Computed values

Ba2TaO4 (C2/m) by r²SCAN+rVV10 => computed band gap 0.00 eV
LaAuZnP2 (P3m1) by DFT-r2SCAN => quadrupole coupling size (Au) 270 MHz, highest NQR line (Au) 135 MHz
cubic Zr3N4, temp. 600 K by DFT-r2SCAN => tunnelling percent of conductivity 20
TlAuSe (Imma), 197Au Mössbauer spectrum by r²SCAN+rVV10 => quadrupole splitting (Au) -4.95 mm/s, field gradient Vzz (Au) -46.7 ×10²¹ V/m², field gradient's asymmetry (Au) 0.02
InP(001) with an Y3Au2 overlayer by r²SCAN with HSE06 band edges (remark: this method failed its lab check) => electron barrier -0.28 eV, hole barrier 1.62 eV
delafossite CuInO2, Mg substitutional on In, under the most favorable growth conditions for the defect by r²SCAN with HSE06 band edges => formation energy with Fermi level in mid gap 0.41 eV
W3RuIr2 (P4/mmm), 193Ir Mössbauer spectrum by DFT-r2SCAN => quadrupole splitting (Ir) -0.48 mm/s, field gradient Vzz (Ir) -3.11 ×10²¹ V/m², field gradient's asymmetry (Ir) 0.00
Nb3V3Ir2 (R32) by DFT-r2SCAN => field gradient's asymmetry (V) 0.79
CaIrPN (P4/nmm) by DFT-r2SCAN => field gradient Vzz (Ir) 4.43 ×10²¹ V/m², field gradient's asymmetry (Ir) 0.00
AgGeF6 (P-1) by DFT-r2SCAN => rms displacement at 298 K (F, a) 0.133 Å, rms displacement at 298 K (F, b) 0.139 Å, rms displacement at 298 K (F, c) 0.136 Å
Ba6Pd2I3Br (C2/m) by r²SCAN+rVV10 => energy above hull 14 meV/atom, states at Fermi level 0.52 per eV per atom, unenhanced Sommerfeld coefficient 14.5 mJ/(mol K²)
LaPdPtZn (R3m) by DFT-r2SCAN => field gradient Vzz (Pt) 19.3 ×10²¹ V/m², field gradient's asymmetry (Pt) 0.00
BaBi2O6 (P-31m), La substitutional on Ba, chemical potential limit: equilibrium with host decomposition phases by r²SCAN with HSE06 band edges (remark: further charges may be stable) => formation energy with Fermi level at valence band top (charge +1) -1.47 eV
V2MnRu5 (I4/mmm) by r²SCAN+SOC => orbital moments (spins along c, Mn) 0.025 μB, orbital moments (spins along a, Mn) 0.030 μB
Ba4IrPd (C2/c) by r²SCAN+rVV10 => formation energy -0.27 eV/atom
ScPt2Au (P4/mmm), 197Au Mössbauer parameters by DFT-r2SCAN => quadrupole splitting (Au) -0.96 mm/s, field gradient Vzz (Au) -9.08 ×10²¹ V/m², field gradient's asymmetry (Au) 0.00